With mBJ, we obtain for rhombohedral Ga2 In1 O6 Sc1 [R3, #146] (remark: doubtful) a hole effective mass (harmonic mean over directions) of 2.198 mₑ. With MACE-MPA-0 (machine-learned potential), we obtain for tetragonal N2 Nb1 Ti1 [P4/mmm, #123] (uniaxial strain ε = +1% along [100]) a mean atomic volume of 10.3 Å³/atom. With LDA, we obtain for a freestanding sheet of Pb1 Se1 (-1% in-plane biaxial strain) an electron effective mass of 0.09 mₑ. With r2SCAN, we obtain for Ti4Nb2C3N3 [Pm] (-0.8% biaxial strain in the (001) plane) an electronic density of states near the Fermi level (within about 0.4 eV) of 0.313 states/eV per atom, an elastic strain energy of 2.437 meV/atom and a mean in-plane stress (negative in compression) of -4.568 GPa. Calculations on monoclinic C1 O4 Si1 [P21, #4] with PBE yield an electron effective mass of 0.57 mₑ. Calculations on orthorhombic O4 V1 W1 [Cmmm, #65] with PBEsol yield an electronic density of states near the Fermi level (within about 0.2 eV) of 0.497 states/eV per atom, a spin polarization near the Fermi level of 47.42 % and a maximum site-projected spin moment of 1.578 Bohr magnetons. Calculations on monoclinic Ge1 N8 Si2 Sn3 [Pm, #6] with PBEsol yield an electron effective mass of 0.23 mₑ. Calculations on rhombohedral Al2 B1 N5 Y2 [R3m, #160] with vdW-DF-cx yield an electron effective mass of 0.22 mₑ. With PBEsol, we obtain for tetragonal Cl1 Cs1 H1 K1 [P4mm, #99] (uniaxial strain ε = +2.4% along [001]) a unit-cell edge length a of 4.344 Å, a c lattice constant of 7.074 Å, a volumetric mass density of 2.593 g cm⁻³, a mean nearest-neighbour (NN) spacing of 2.879 Å, a d_min(H–first shell) of 2.651 Å and a maximum first-shell H–neighbour separation r_max of 2.651 Å. With PET-OMat-S (machine-learned potential), we obtain for orthorhombic Cu1 Ge2 Ni1 [Pnnm, #58] a mean atomic volume of 14.9 Å³/atom. With rev-vdW-DF2, we obtain for orthorhombic ordered PbS0.5Se0.5 [Amm2, #38] a hole effective mass (harmonic mean over directions) of 0.215 mₑ. Calculations on rhombohedral Cu3 Mg2 O5 [R3m, #160] with MACE-MPA-0 (machine-learned potential) yield a ΔHf of -1.41 eV atom⁻¹.